Computed values

Task: estimate the OFR2 result for SrInB2O6 in R-3.
Answer: DOS near E_F (about ±0.2 eV) 0.571 states/eV per atom

Task: estimate the r²SCAN result for AlGa4P4As in Imm2, No. 44 (-1.6% biaxial strain in the (010) plane).
Answer: static k value 11.1

Task: estimate the GGA-PBEsol result for Pt2PdAs2 in R-3m, No. 166 (on the lattice of PdPt2Sb2).
Answer: theoretical band gap E_g 0.00 eV

Task: estimate the LAK result for PbHf2 in Cmcm, No. 63 (on the lattice of Ti2Pb).
Answer: DOS near E_F (about ±0.2 eV) 0.646 states/eV per atom

Task: estimate the LDA result for Sc2O2Te in P-3m1, No. 164.
Answer: DOS near E_F (about ±0.2 eV) 0.139 states/eV per atom

Q: What does PET-OMat-S+D3(BJ) (machine-learned potential) give for InSeS2 in P1, No. 1?
A: The cell volume per atom is 25.4 Å³ per atom.

Task: estimate the HSE result for zinc-blende cobalt mononitride (-1.5% uniaxial strain along [110]) (remark: without LO-TO splitting).
Answer: maximum zone-center phonon frequency (no LO-TO splitting) 688 cm⁻¹

Q: What does SevenNet-l3i5 (machine-learned potential) give for Co2Ce2Si3Ge3 in C2, No. 5?
A: The formation energy per atom is -0.65 eV atom⁻¹.

Q: What does r²SCAN+D3(BJ) give for Y3Si2 in R-3m, No. 166?
A: The theoretical band gap E_g is 0.00 eV.

Q: What does DD-RSH-CAM+SOC give for NiSrTeO6 in P312, No. 149 (+3.6% biaxial strain in the (0001) plane)?
A: The theoretical minimum vertical band gap is 4.320 eV.

Q: What does r²SCAN give for copper(I) antimonide (Cu3Sb) in P63/mmc, No. 194?
A: The cell volume per atom is 14.6 Å³ per atom.

Q: What does r²SCAN give for Sc2MgGeO6 in P-3m1, No. 164 (-0.8% biaxial strain in the (0001) plane)?
A: The strain energy per atom is 1.003 meV per atom and the mean in-plane stress (negative in compression) is -1.719 GPa.

Q: What does HSE12s give for diindium pentatelluride (In2Te5) in I4/m, No. 87?
A: The theoretical minimum vertical band gap is 1.750 eV.

Task: estimate the mBEEF result for HfSn2SiO8 in Imm2, No. 44.
Answer: CBM effective mass 0.31 m_0

Q: What does GGA-PBEsol give for PbHgCu2Se4 in I-42m, No. 121 (remark: without LO-TO splitting)?
A: The maximum zone-center phonon frequency (no LO-TO splitting) is 197 cm⁻¹.

Task: estimate the MACE-MPA-0 (machine-learned potential) result for Cd3MnSe4 in P-42m, No. 111.
Answer: K_0 42 GPa